Calculated properties

CaSnO2S in P4/mmm, at 3 GPa by PET-OMat-S (machine-learned potential) → atomic volume 16.5 A^3/atom